{"formula": "CsLiHgSe₂", "sg": "I-4m2", "xc": "PBEsol", "hole conductivity effective mass (directional harmonic mean) [m_e]": 0.339, "GH [GPa]": 14.57, "Young's modulus (Voigt–Reuss–Hill average) [GPa]": 36.53, "C11 [GPa]": 55.06, "C12 [GPa]": 9.82}